Crystal & Space group & System & Method & Remark & Result \\
\hline
ScNiSi & Pnma & (100) surface, ending in Sc over Ni & DFT-r2SCAN & - & specific surface energy 1.95 J/m² \\
alpha-quartz SiO2 & P3221 & Al on Si's site next to Mg on Si's site & DFT-HSE06 & the host may rearrange around Al_Si–Mg_Si(+2); the host may rearrange around Mg_Si(+1); a lower state of Mg_Si(+1) may be missing & binding energy Eb (Fermi energy at the valence band edge, isolated defects minus complex) 1.99 eV \\
GeSe2O6 & Pa-3, #205 & O-site F, in the growth regime where the defect forms most readily & r2SCAN with HSE06 band edges & - & formation energy for EF in the middle of the band gap 0.84 eV \\
zinc-blende Si0.5Ge0.5 & F-43m, #216 & Si-site P adjacent to Si-site Sb, ordered alloy structure & DFT-HSE06 & - & (2+/+) level relative to the valence band maximum 0.95 eV; (2+/+) level's depth below the conduction band minimum 0.15 eV \\
Ti2In2O7 & C2/m, #12 & H interstitial & r2SCAN with HSE06 band edges & - & zero-phonon line for hole capture in charge state 0 3.97 eV; relaxation energy for hole capture in charge state 0 0.86 eV; average vibrational quantum for hole capture by a center of charge 0 91 meV; Huang–Rhys factor (lower bound) for hole capture in the 0 charge state 9.5; classical barrier ΔEb for non-radiative hole capture in the 0 charge state 2.80 eV; peak emission energy Eem for hole capture at charge 0 (if radiative) 3.11 eV \\
Ta2Pd3Se8 & Pbam & Pd on Ta's site, in the growth that favours it most & r2SCAN with HSE06 band edges & - & defect formation energy at the valence band maximum (q = +3) 1.99 eV; defect formation energy at the valence band maximum (q = +1) 1.24 eV; defect formation energy at the valence band maximum (q = 0) 1.77 eV; defect formation energy at the valence band maximum (q = -1) 2.55 eV \\
(10-13) PtZnSbO6 surface & P-31c, #163 & outermost layer a half layer of O, subsurface O, PtO, a half layer of O and SbO & DFT-r2SCAN & - & electron work function 7.26 eV \\
CdP4 & P21/c, #14 & P-site Si, 4e position (0.4, 0.6, 0.1), grown under conditions most conducive to this defect & r2SCAN with HSE06 band edges & - & formation energy for EF in the middle of the band gap 0.44 eV \\